First-principles data

[r2SCAN, against HSE06's band edges] WSc2O6 in P321, No. 150, Cl_i defect: defect's donor level, below the conduction-band bottom = 2.06 eV, defect's acceptor level, above the valence-band top = 2.47 eV, defect's deepest level, from the nearer band edge = 2.06 eV